DFT results

PET-MAD-S 1.6 (machine-learned potential) predicts that tetragonal Hf₂IrSi₂ (P4/mbm) has an elastic modulus C44 of 103.7 GPa, a Poisson's ratio (Voigt–Reuss–Hill average) of 0.247, a polycrystalline longitudinal elastic wave velocity v_l of 4.806 km s⁻¹, a S-wave velocity of the polycrystalline material of 2.784 km s⁻¹ and an elastic Debye temperature θ_D of 364.1 K.
DFT-HSE06 gives tetragonal TiRh₂Sn(100) (I4/mmm) (4.1-Å-thick slab) a density of states within about 0.2 eV of the Fermi energy of 0.709 states/eV per atom.